compound & theory & remark & result \\
\hline
film of trigonal SrMg2Sb2(10-11) on orthorhombic ScAlN2(100) [wurtzite (11-20)] & r2SCAN+rVV10 with HSE06 band edges & - & VBO (SrMg2Sb2 − ScAlN2) 0.656 eV; CBO (SrMg2Sb2 − ScAlN2) -2.26 eV \\
film of orthorhombic SrSnO3(001) on cubic ZnSe(110) & r2SCAN+rVV10 with HSE06 band edges & - & VBO (SrSnO3 − ZnSe) -2.56 eV; CBO (SrSnO3 − ZnSe) -1.32 eV \\
film of tetragonal RbAgO(110) on hexagonal BN(0001) & r2SCAN+rVV10 with HSE06 band edges & - & VBO (RbAgO − BN) 2.45 eV; CBO (RbAgO − BN) -0.187 eV \\
hexagonal Si3N4(10-10) with a rhombohedral Sr2NBr(10-14) overlayer & r2SCAN+rVV10 & - & work of separation 1.90 J/m^2; smallest cross-interface atomic separation 1.69 Å; interface dipole -2.19 eV \\
Cmcm KCuO2(010) on P-3m1 Ge2Sb2Te5(0001) & r2SCAN+rVV10 & - & work of separation 0.164 J/m^2; smallest cross-interface atomic separation 3.46 Å; interface dipole -1.24 eV \\
film of cubic AlP(110) on cubic PbS(100) & r2SCAN+rVV10 with HSE06 band edges & - & VBO (AlP − PbS) -0.543 eV; CBO (AlP − PbS) 1.28 eV \\
rhombohedral Y6WO12(11-20) with a hexagonal MoS2(0001) overlayer & r2SCAN+rVV10 & - & work of separation 0.457 J/m^2; smallest cross-interface atomic separation 2.93 Å; interface dipole 0.537 eV \\
hexagonal VP(10-10)/cubic Si(100) & r2SCAN+rVV10 with HSE06 band edges & this method failed a lab check: a barrier's change between two metals on one substrate & Ec − EF at the interface 0.699 eV; EF − Ev at the interface 0.417 eV \\